First-principles data

[hybrid DFT (HSE06)] Ag2In4Ni2BiSb3 (space group C2, no. 5) (remark: doubtful: the cell and its end members may not have kept one structure): energy of mixing from AgIn2NiBi2 and AgIn2NiSb2 in the F222 structure = -8.761 meV/atom